Computed values

When W2Si3C5 (space group P3m1, trigonal) is calculated with LDA (remark: doubtful: it includes the strain energy of another functional's geometry), the enthalpy of formation is 0.2 eV atom⁻¹.